D019 Ti3In (P6_3/mmc), substitutional manganese impurity at the indium site, 1 out of 6 by r2SCAN (remark: doubtful: the cells may be in different spin or electronic states, so their differences needn't come from the stated change) → density of states within about 0.4 eV of the Fermi energy 1.034 states/eV per atom
orthorhombic Cd2 Mg1 O3 (Cmc2_1), substitutional zinc impurity at the cadmium site, 1 out of 12 by PBEsol → unit-cell edge length a 10.43 Å, unit-cell parameter b 6.017 Å, cell length c 5.453 Å, avg. dopant–NN distance (4 neighbors) 2.000 Å, per-atom volume change ΔV/V_0 -1.662 %
TiSi3O8 (P3), neutral Si interstitial, 36-atom cell, from the pure elements by WC (remark: doubtful: it includes the strain energy of another functional's geometry) → E_f 3.05 eV
AuAlS2 (P2/c), (110) surface, 6.3 Å film by PBEsol → surface energy γ 0.53 J m-2
4Hb-TaS2, substitutional palladium impurity at the tantalum site (site 1 of 2), 1 out of 12 by SevenNet-0 (machine-learned potential) (remark: doubtful: it includes the strain energy of another functional's geometry) → substitutional energy 2.20 eV
rock-salt InP, substitutional calcium impurity at the indium site, 1 out of 16 by r²SCAN+SOC → density of states within about 0.4 eV of the Fermi energy 0.464 states/eV per atom
Ge2Sb4STe7 (Pm), neutral Ge interstitial, 28-atom cell, from the pure elements by HSE06 (remark: doubtful: it includes the strain energy of another functional's geometry) → E_f 1.84 eV
trigonal Pt2 S6 V1 (P-3m1), substitutional antimony impurity at the vanadium site, 1 out of 4 by r2SCAN → density of states within about 0.4 eV of the Fermi energy 0.260 states/eV per atom, spin polarisation of the electronic states near the Fermi level 49.14 %, total spin magnetic moment of the cell 3.929 Bohr magnetons, maximum atom-resolved spin moment 1.380 Bohr magnetons